| crystal | case | theory | remark | result |
|---|---|---|---|---|
| interstitial Ni in amorphous Ga2O3 | charge state q = +2, lowest-energy site per supercell, averaged over supercells | r²SCAN | this method missed its lab check; a learned potential made the glass | nearest-neighbor distance of Ni 1.91 angstrom |
| amorphous indium gallium zinc oxide with an atomic ratio of In:Ga:Zn = 2:1:3 | In atom (neighbours O at 2.07, 2.20, 2.25 and 2.36 Å; H at 1.76 Å; nearest metal In at 3.29 Å; 1.76 Å from the defect) at an O vacancy holding two H (charge 0; as two H on metals; the missing O was bonded to 3 In and 1 Zn; nearest metals In at 2.0 Å, Zn at 2.3 Å, In at 2.5 Å, In at 2.5 Å and Zn at 2.6 Å) | HSE06 on r2SCAN geometries | such values missed their lab check, which had only other elements; a learned potential made the glass | nuclear quadrupole interaction constant C_Q(¹¹⁵In) -480 MHz; asymmetry parameter η of the electric field gradient tensor 0.07 |
| dissociation of adsorbed SiH2Br2 into adsorbed SiH2Br and Br on Mo(321) | - | optB88-vdW//rev-vdW-DF2 | not checked against measurements | reaction energy for separately adsorbed reactants and products -3.11 eV |
| gaseous AlMe2(OH) | name: hydroxodimethylaluminium | binary-encounter-Bethe (BEB) theory on G0W0 levels//ωB97X-D3(BJ) | this method missed its lab check | peak electron-impact TICS 11.5 Å² |
| W_Hf defect near the amorphous HfO2/1L WSe2 interface | 2.7 Å into the amorphous HfO2 from interface 1, at a site bonded to 7 O, Fermi level at the VBM of monolayer WSe2, against bcc W and hcp Hf | HISS | one site in one model; includes a wider rearrangement of the stack; a hybrid's energy for a metal is a doubtful reference; not checked against measurements | E^f (q = -2) 11.34 eV |
| initially bare Ru(0001), after adsorbing 4.0 I per nm² | reaction 1/2 I2(g) → I(surface), 0.76 nm² cell | rev-vdW-DF2//r2SCAN+rVV10 | r2SCAN+rVV10 missed its lab check | average reaction energy from zero to this coverage -2.50 eV; incremental reaction energy, averaged from 1.3 per nm² up to this coverage -2.52 eV |
| amorphous HfO2 on amorphous InGa3Zn2O8 | O atom (bonded to 1 H at 0.98 Å and 2 Hf at 2.22 to 2.40 Å; bonded to the added H; 0.7 Å into the amorphous InGa3Zn2O8 from the interface) at interstitial H (charge +1; 0.9 Å into the amorphous InGa3Zn2O8 from the interface) in a stack | HSE06 | one small model of the interface | oxygen partial atomic charge (IAO scheme, ground state) -0.84 e |
| clean (100) surface of silicon with buckled dimers in a p(2×2) arrangement | one impact of a neutral 25 eV Xe atom, 0° off normal, aimed 0.1 Å from the uppermost Si, initial line of flight 0.10 Å from top Si and 1.82 Å from Si at depth 1.4 Å, T_sub = 0 K | PBEsol molecular dynamics | not checked against measurements; one trajectory, not a mean | kinetic energy of the scattered Xe 1.46 eV; percentage of initial kinetic energy retained by the reflected xenon 5.9 % |